Calculated properties

Calculations on AlScO$_{3}$ (R3m) (-2% axial strain in the [11$\bar{2}$0] direction) with PET-MAD-S 1.6 (machine-learned potential) yield an E$_{strain}$ of 3.111 meV/atom and a uniaxial stress (+ tensile, − compressive) of -4.888 GPa.